First-principles data

NiMn$_3$Hf$_2$ (12$\bar{3}$2) surface [No. 166]
functional: DFT-r2SCAN
workfunction: 3.83 eV

ordered Zr$_{0.5}$Ti$_{0.5}$ [No. 221], spin-unpolarized
functional: r²SCAN+rVV10
ΔH$_f$: 0.16 eV per atom

Pd$_3$CaSr$_2$O$_6$ (011) surface [No. 69]
functional: DFT-r2SCAN
E$_{surf}$: 1.06 J/m²

Sr2LaGa11O20 [Cm]
functional: r²SCAN+rVV10
bulk modulus K: 121 GPa